First-principles data

The (101) surface of Hf2Ti4In2C in I4/mmm (9.8 Å film) was studied in vdW-DF3-opt2, where its density of states within about 0.2 eV of the Fermi level equals 1.306 states/eV per atom.
tetragonal TiTaWAl(110) surface in P4mm, No. 99 (6.9 Å thick film) was studied in PBEsol, where its density of states within about 0.2 eV of the Fermi level equals 1.041 states/eV per atom.
The (110) surface of Au4GeBi2 in P21/m (9.0 Å film) was studied in r2SCAN, where its density of states within about 0.2 eV of the Fermi level equals 0.302 states/eV per atom.
Within r2SCAN, hexagonal LaNiSb(11-20) surface in P63/mmc, No. 194 (10.9 Å thick film) is found to have a density of states within about 0.2 eV of the Fermi level of 0.206 states/eV per atom.
Within PBEsol, monoclinic Co3PtNi2(110) surface in C2/m, No. 12 (9.7 Å thick film) is found to have a density of states within about 0.2 eV of the Fermi level of 1.323 states/eV per atom, a spin polarisation near the Fermi level of -71.82 % and a largest spin moment on one atom of 2.002 μB.
Within r2SCAN, rhombohedral Ti2Pt3Zn2(0001) surface in R-3m, No. 166 (6.6 Å thick film) is found to have a density of states within about 0.2 eV of the Fermi level of 0.576 states/eV per atom.
Within HSE06, orthorhombic NaO3(110) surface in Imm2, No. 44 (13.4 Å thick film) (remark: doubtful: the cells may differ in a second way, such as a distortion that only some of them made, so their differences needn't come from the stated change) is found to have a density of states within about 0.2 eV of the Fermi level of 0.242 states/eV per atom.
rhombohedral V3W3Ge2 in R32, No. 155 was studied in vdW-DF3-opt2, where its density of states within about 0.2 eV of the Fermi level equals 0.410 states/eV per atom.
Ca2Ga3Al in Cm was studied in HSEsol, where its density of states within about 0.2 eV of the Fermi level equals 0.255 states/eV per atom.
Within vdW-DF-C09, the (100) surface of Mg6AuZn in I4/mmm (4.6 Å film) is found to have a density of states within about 0.2 eV of the Fermi level of 0.402 states/eV per atom.
The (11-20) surface of HfTaCN in R-3m (7.9 Å film) was studied in r2SCAN, where its density of states within about 0.2 eV of the Fermi level equals 0.505 states/eV per atom.
Within LDA, TiMoSe4 in Cm is found to have a density of states within about 0.2 eV of the Fermi level of 0.632 states/eV per atom, a shear modulus (Hill average) of 29.87 GPa, a Young's modulus (Hill average) of 75.80 GPa and a Poisson's ratio (Hill average) of 0.269.
tetragonal Hf3Al2(100) surface in P42/mnm, No. 136 (15.0 Å thick film) was studied in mBEEF, where its density of states within about 0.2 eV of the Fermi level equals 1.036 states/eV per atom.
tetragonal TaMo2(110) surface in P4/mmm, No. 123 (4.5 Å thick film) was studied in PBEsol, where its density of states within about 0.2 eV of the Fermi level equals 1.196 states/eV per atom.
orthorhombic MnCoAlB2(010) surface in Amm2, No. 38 (7.2 Å thick film) was studied in HSEsol, where its density of states within about 0.2 eV of the Fermi level equals 0.196 states/eV per atom, its spin polarisation near the Fermi level equals 28.35 % and its largest spin moment on one atom equals 3.398 μB.
orthorhombic TiTaMo2(001) surface in Cmcm, No. 63 (9.0 Å thick film) was studied in HSE12, where its density of states within about 0.2 eV of the Fermi level equals 0.657 states/eV per atom.